Computed values

BiGaSO6 in P312 by SCAN+rVV10 → formation energy per atom -1.39 eV atom⁻¹
vanadium molybdenum antimonide (V3Mo3Sb2) in R32 by SevenNet-l3i5 (machine-learned potential) → formation energy per atom -0.17 eV atom⁻¹
SnHg4Se2Te3 in R-3m by WC (remark: doubtful: it includes the strain energy of another functional's geometry) → formation energy per atom -0.24 eV atom⁻¹
In2STe2 in R-3m by r²SCAN (remark: doubtful: it includes the strain energy of another functional's geometry) → formation energy per atom -0.41 eV atom⁻¹
Cu-Fe-Al compound Cu4FeAl5 in P4/mmm by MACE-MPA-0 (machine-learned potential) → formation energy per atom -0.23 eV atom⁻¹
ordered Hf0.5Zr0.5V3Ge2 in Amm2 by GGA-PBEsol → formation energy per atom -0.49 eV atom⁻¹
Ru-Rh-Ni-Al compound Ru2RhNiAl4 in P4mm by GGA-PBEsol → formation energy per atom -0.78 eV atom⁻¹
Zr2HfS3Se3 in R3 by PET-MAD-S 1.6+D3(BJ) (machine-learned potential) → formation energy per atom -1.73 eV atom⁻¹
HfNiGe in P4/nmm by r²SCAN → formation energy per atom -0.73 eV atom⁻¹
cesium hexafluoroiodate(V) in R-3 by rSCAN → formation energy per atom -2.01 eV atom⁻¹
NbZrSe2Te2 in P-3m1 by r²SCAN+rVV10 → formation energy per atom -0.93 eV atom⁻¹
In4SiO8 in C2/m by SevenNet-0 (machine-learned potential) → formation energy per atom -1.70 eV atom⁻¹